When ZnTe grown at 1000 °C (anion share 0.7) with P at a doping level of 10^18.85 cm⁻³ is calculated with our DFT code (r²SCAN), the base-10 logarithm of the hole concentration per cm³ is 19.12, the acceptor ionization energy is 0.0447 eV, the log10 of the compensating charge concentration in cm⁻³ is 12.08 and the supersaturation in energy terms is -0.486 eV.
We ran VASP (PBEsol) on SnSe, doped with 10^18.15 cm⁻³ Na, grown at 325 °C with anion share 1 and 10^−2.5 bar of hydrogen, annealed at 275 °C and found that its base-10 logarithm of the hole concentration per cm³ is 19.61 and its supersaturation in energy terms is -0.414 eV.
When zinc-doped GaAs containing 35 mol% AlAs, with a dopant concentration of 10^16.4 cm⁻³, after growth in 10^−1 bar of hydrogen at 675 °C and anion share 0.38 followed by annealing at 400 °C is calculated with our DFT code (r²SCAN), the base-10 logarithm of the hole concentration per cm³ is 16.39, the acceptor ionization energy is 0.0438 eV and the supersaturation in energy terms is -1.11 eV.
When SnS grown at 360 °C (anion share 1) with Tl at a doping level of 10^18.5 cm⁻³ is calculated with VASP (PBEsol with hybrid band edges), the base-10 logarithm of the hole concentration per cm³ is 18.77 and the supersaturation in energy terms is -0.421 eV.